DFT results

| crystal | system | theory | remark | optical (conductivity) effective mass of electrons [m0] | unscreened plasma energy ħω_p [eV] |
|---|---|---|---|---|---|
| InGaZnO₄ (R3m) with [Sn_Zn] = 4.9×10²⁰ cm⁻³ (4% of all Zn sites) | crystalline, Ga and Zn in distinct layers, ordered neutral dopants, lattice constants fixed at pristine r2SCAN values, SOC neglected | r2SCAN meta-GGA | the same calculation in HSE06 missed its lab check; the mass is rough, as the band is strongly mixed | 0.364 | 1.93 |
| 3C-SiC (F-43m) with Se on 3.12% of the C sites (1.5×10²¹ cm⁻³) | periodic array of neutral dopants, at the undoped r2SCAN lattice, no spin-orbit coupling | LAK on r2SCAN geometries | the same calculation in HSE06 missed its lab check; the mass is rough, as the band is strongly mixed | 0.412 | 3.18 |
| Sn-doped InSb (F-43m, 9.0×10²⁰ cm⁻³, 6.25% of In sites substituted) | periodic impurity array (q = 0), undoped r2SCAN+rVV10 latt. params., w/o SOC | LAK on r2SCAN geometries | the same calculation in HSE06 missed its lab check; the mass is rough, as the band is strongly mixed; the sampled k-points may miss some valleys | 0.210 | 2.43 |
| anatase TiO₂ (I41/amd) doped with H on 3.12% of the O sites (1.8×10²¹ cm⁻³) | periodically doped with neutral impurities, r2SCAN cell parameters from before doping, excluding SOC | r2SCAN meta-GGA | the same calculation in HSE06 missed its lab check | 1.28 | 1.40 |